Computed values

Formula, Space group, System, Theory, Remark, Result, experiment
beta-MnNi, -, pressure: 15 GPa, rSCAN, -, density of states within about 0.2 eV of the Fermi level 0.595 states/eV per atom; mean Fermi velocity 4.229 10⁵ m/s; spin polarisation near the Fermi level -48.71 %; largest spin moment on one atom 3.665 μB, -
WMoN2, P63/mmc, -, GGA-PBEsol, -, density of states within about 0.2 eV of the Fermi level 0.364 states/eV per atom, -
SnNbMoSe6, P3m1, -, vdW-DF-cx, -, density of states within about 0.2 eV of the Fermi level 0.444 states/eV per atom, -
BiZr, "P6₃/mmc, No. 194", -, r²SCAN, -, density of states within about 0.2 eV of the Fermi level 0.500 states/eV per atom, -
Ti₃Zr₂N₅, "R-3m, No. 166", -, AM05, -, density of states within about 0.2 eV of the Fermi level 0.386 states/eV per atom, -
Sn3SiGe4, R3, +1% biaxial strain in the (0001) plane, GGA-PBE, -, "density of states within about 0.2 eV of the Fermi level 0.368 states/eV per atom; energy relative to the unstrained cell 0.959 meV/atom; mean in-plane stress, positive in tension 0.687 GPa", -
β-tin-type InSb, -, -1% (001) biaxial strain, r2SCAN+rVV10, -, density of states within about 0.2 eV of the Fermi level 0.378 states/eV per atom; mean Fermi velocity 12.59 10⁵ m/s, -
TiN, -, -, GGA-PBE, -, density of states within about 0.2 eV of the Fermi level 0.421 states/eV per atom; mean Fermi velocity 7.060 10⁵ m/s; shear modulus (Hill average) 188.0 GPa; Young's modulus (Hill average) 460.5 GPa; elastic constant C11 578.3 GPa; elastic constant C12 128.9 GPa, "shear modulus = 173 GPa (Brillouin scattering), Young's modulus = 343 GPa, C11 = 631 GPa (cubic), C12 = 171 GPa (cubic)"
AgRu, "Cmmm, No. 65", pressure: 6 GPa, GGA-PBEsol, -, density of states within about 0.2 eV of the Fermi level 1.306 states/eV per atom; mean Fermi velocity 3.709 10⁵ m/s; spin polarisation near the Fermi level 2.19 %; largest spin moment on one atom 0.391 μB, -
IrCoNiSi6, I4mm, at 6 GPa, GGA-PBE, -, density of states within about 0.2 eV of the Fermi level 0.284 states/eV per atom, -
SnTe, "R-3m, No. 166", at the lattice parameters of GeTe, GGA-PBEsol, doubtful, density of states within about 0.2 eV of the Fermi level 0.124 states/eV per atom, -
bcc Sb, -, -, AM05, -, density of states within about 0.2 eV of the Fermi level 0.596 states/eV per atom; mean Fermi velocity 14.67 10⁵ m/s, -
AlNiCoRe, "P4mm, No. 99", -, GGA-PBE, -, density of states within about 0.2 eV of the Fermi level 0.777 states/eV per atom; mean Fermi velocity 2.675 10⁵ m/s, -
Ga₂InNAs₂, "P3m1, No. 156", -, r²SCAN, -, density of states within about 0.2 eV of the Fermi level 0.124 states/eV per atom; shear modulus (Hill average) 14.83 GPa; Young's modulus (Hill average) 41.81 GPa; elastic constant C11 86.94 GPa; elastic constant C12 82.06 GPa; elastic constant C13 48.00 GPa, -
Ni₅Fe, "P-3m1, No. 164", pressure: 6 GPa, GGA-PBE, doubtful, density of states within about 0.2 eV of the Fermi level 1.344 states/eV per atom; spin polarisation near the Fermi level -73.26 %; largest spin moment on one atom 2.498 μB, -
L12 NiAu3, Pm-3m, +1.5% uniaxial strain along [110], RPBE, doubtful, density of states within about 0.2 eV of the Fermi level 0.630 states/eV per atom; mean Fermi velocity 4.954 10⁵ m/s, -